Within DFT-HSE06, NaGeH₃ in R3m, no. 160 is found to have a calculated bandgap energy of 3.26 eV.
Within PET-OMat-S (machine-learned potential), CuHg₂BS₄ in I4̄, no. 82 (uniaxially strained by -0.75% along [100]) is found to have an E(ε) − E(0) of 0.150 meV atom⁻¹ and a uniaxial stress σ (positive in tension) of -0.365 GPa.
Within PET-OMAD-S (machine-learned potential), Hf₅ZrGa₃N₃ in Cm, no. 8 is found to have an isotropic shear modulus μ (Hill approximation) of 81.46 GPa, a modulus of elasticity (Hill average) of 206.2 GPa, a largest normal-mode wavenumber at the simulation cell's Brillouin-zone center of 535.6 cm⁻¹, an enthalpy of mixing ΔH_mix from the R3m end members Hf₂GaN and Zr₂GaN of 0.607 meV atom⁻¹, a VRH Poisson's ratio of 0.266 and a vL (polycrystal) of 4.782 km s⁻¹.
Within r2SCAN+rVV10, Fe₂NiPb in F4̄3m, no. 216 is found to have a net magnetic moment μ of 1.43 μB per atom.
InAl₂P₂As in P3m1, no. 156 ((101̄0) plane strained biaxially by +1.5%) was studied in PET-MAD-S 1.6 (machine-learned potential), where its E(ε) − E(0) equals 4.471 meV atom⁻¹ and its average of the two in-plane principal stresses (tension taken as positive) equals 2.038 GPa.
Within HISS, Tl₃VSe₄ in I4̄3m, no. 217 ((111) plane strained biaxially by +4.5%) is found to have a calculated bandgap energy of 2.48 eV.
Mg₂TiCu in I4/mmm, no. 139 (in the Mg₂ZrCu lattice) was studied in DFT-PBEsol, where its ρph(300 K) in the ab plane equals 45.38 μΩ cm, its c-axis electron-phonon resistivity at 300 K equals 57.58 μΩ cm, its electron-phonon coupling constant λ equals 0.365 and its electronic mean free path ℓ at 300 K equals 5.342 nm.
Within BLYP+D3, cinnabar-type HgO ((112̄0) plane strained biaxially by +3%) (remark: without LO-TO splitting) is found to have an ω_max(Γ) of 506 cm⁻¹.